We ran HSE06 ΔSCF on r²SCAN+rVV10 geometries on a surface Ga atom (bonded to 3 O, and to F of the adsorbate; 1.4 Å below the adsorbate-free surface's top heavy atom) beside intact adsorbed BF3 on a-InGaZnO4 (6.9 OH/nm²) (θ = 0.86 nm⁻²) (remark: its lab check passed, but had no case like this; one small patch, and a learned potential made the glass; the surface is metastable, as it has a lower form; partly dissociated, with a bond stretched by over 18%; its calibration, in a metal, may not carry over; a bond of the surface opens) and found that its Ga 2p3/2 XPS peak position on a binding-energy scale zeroed at the adsorbate-free surface's vacuum level and calibrated with one measured line is 1122.93 eV.